| formula | space group | system | theory | remark | result |
|---|---|---|---|---|---|
| baddeleyite-type HfO<sub>2</sub> | - | Nb<sub>Hf</sub>-Si<sub>Hf</sub> complex, charge -2, spin 1/2, about C1 symmetry, nucleus: Nb with 7 O at 2.09 to 2.30 Å, part of the defect and with the most spin | HSE06 hybrid DFT | may be spin-contaminated | spin-up minus spin-down electron count in the atom's Voronoi cell 1.506 electrons; integrated s spin density inside the atomic PAW sphere 0.010 electrons; N<sub>p</sub>↑ − N<sub>p</sub>↓ in the atom's PAW sphere 0.013 electrons; atomic d spin population ρ<sub>d</sub> (PAW sphere) 1.438 electrons |
| 4H-SiC | No. 186 | vanadium-on-Si substitution neighboring a vacancy on the C sublattice, 4H polytype, charge +1, spin 1, on the hexagonal site of C and the hexagonal site of Si, about C3v symmetry, nucleus: Si with 3 C at 1.86 Å, 2.95 Å from the atom with the most spin, mean of 3 alike | PBEsol on HSE06 geometries | - | spin-up minus spin-down electron count in the atom's Voronoi cell 0.070 electrons |